YPSe₄ [P-1, triclinic], sheet, 2 monolayers by HISS -> IP 6.78 eV
BaMg₂As₂ [I4/mmm, tetragonal], (100) surface plane, film 17.2 angstroms in thickness by HISS+SOC -> IP 4.27 eV
copper indium sulfide [R3m, rhombohedral], (11-20) surface plane, film 9.7 angstroms in thickness by N12-SX -> IP 5.08 eV [experimental value: CuInS2 (I-42d): ionisation energy 5.05 eV]
Pb₅HgTe₆ [C2/m, monoclinic], (010) surface plane, film 6.8 angstroms in thickness by HISS -> IP 4.65 eV
ordered InP₀.₆Sb₀.₄ [C2, monoclinic], (100) surface plane, film 19.4 angstroms in thickness by LDA -> IP 4.37 eV
ordered MoS₁.₅Te₀.₅ [C2/m, monoclinic], sheet, layer number N = 1 by r²SCAN+D3(BJ) (remark: doubtful) -> IP 5.13 eV
scandium oxybromide, neutral Vac_Br center in a sheet, 24 atoms/cell by PBEsol (remark: doubtful) -> IP 4.11 eV
Li₂PbGeSe₄ [I-42m, tetragonal], (100) surface plane, film 3.4 angstroms in thickness by optB86b-vdW -> IP 5.80 eV
Y₄Ga₂O [I4/mmm, tetragonal], (100) surface plane, film 4.5 angstroms in thickness by HISS+SOC (remark: doubtful: this k-mesh is coarse for a metal) -> IP 2.61 eV
TlGeSbBr₆ [P312, trigonal], (11-20) surface plane, film 3.6 angstroms in thickness by N12 -> IP 6.13 eV
ordered In₀.₂Ga₀.₈P₀.₈As₀.₂ [R3m, rhombohedral], (11-20) surface plane, film 3.9 angstroms in thickness by PBEsol -> IP 5.49 eV
ordered Sn₀.₂₅Ge₀.₇₅ [R3m, rhombohedral], (11-20) surface plane, 8.3 Å layer with hydrogen surface passivation by LDA -> IP 4.50 eV
ordered AlP₀.₆As₀.₄ [Cm, monoclinic], (010) surface plane, film 3.9 angstroms in thickness by PBEsol -> IP 5.86 eV
ordered CdS₀.₄Se₀.₂Te₀.₄ [Cm, monoclinic], (010) surface plane, film 6.5 angstroms in thickness by LDA -> IP 5.68 eV
K₂LiScCl₆ [I4/m, tetragonal], (100) surface plane, film 10.3 angstroms in thickness by PBEsol -> IP 6.93 eV
InGa₂N₂As [P3m1, trigonal], (11-20) surface plane, film 3.6 angstroms in thickness by PBEsol -> IP 5.47 eV
BiAlTe₃ [P2₁/m, monoclinic], (010) surface plane, film 4.1 angstroms in thickness by MS0 -> IP 5.63 eV
In₃GaAl₂N₆ [C2, monoclinic], (100) surface plane, film 5.0 angstroms in thickness by PBEsol -> IP 5.12 eV
ordered Cd₀.₈Hg₀.₂Se₀.₂Te₀.₈ [Imm2, orthorhombic], (010) surface plane, film 11.4 angstroms in thickness by optB88-vdW -> IP 5.32 eV
scandium(III) selenide [P-3m1, trigonal], sheet, 3 monolayers by rev-vdW-DF2 -> IP 6.38 eV
CuInO3 [R3m], (11-20) surface, 10.2 Å film by OFR2 (remark: doubtful: the cells may differ in a second way, such as a distortion that only some of them made, so their differences needn't come from the stated change) -> IP 5.78 eV
BaV₂F₆ [P-31m, trigonal], (11-20) surface plane, film 8.3 angstroms in thickness by HISS (remark: not the ground state) -> IP 5.33 eV
ordered SnS₀.₅Se₀.₅ [Pmc2₁, orthorhombic], sheet, 3 monolayers by r²SCAN+rVV10 (remark: doubtful) -> IP 4.61 eV
K₄BeP₂ [R-3m, rhombohedral], (11-20) surface plane, film 13.8 angstroms in thickness by r2SCAN -> IP 2.73 eV
SnPtO₄, Ge_Sn center in a sheet, dopant: Ge, 16.7% by PBEsol -> IP 7.33 eV
Cu₂GeSSe₂ [Cmc2₁, orthorhombic], (100) surface plane, film 17.3 angstroms in thickness by BLYP -> IP 4.51 eV
CaZnO₂ [Pnma, orthorhombic], (001) surface plane, film 10.7 angstroms in thickness by r²SCAN+D3(BJ)-ATM -> IP 6.13 eV
ordered In₀.₂Al₀.₈P₀.₈As₀.₂ [Imm2, orthorhombic], (100) surface plane, film 7.9 angstroms in thickness by MS1 -> IP 5.64 eV
V₃PO₇ [R3m, rhombohedral], (11-20) surface plane, film 12.0 angstroms in thickness by r2SCAN -> IP 4.51 eV
Gd₂CCl [R-3m, rhombohedral], (11-20) surface plane, film 3.6 angstroms in thickness by r2SCAN -> IP 3.02 eV
Ba₅O₄ [I4/m, tetragonal], (101) surface plane, film 9.3 angstroms in thickness by HLE17 -> IP 2.47 eV
USeO₅ [P2₁/m, monoclinic], sheet, layer number N = 1 by r²SCAN+D3(BJ) -> IP 7.58 eV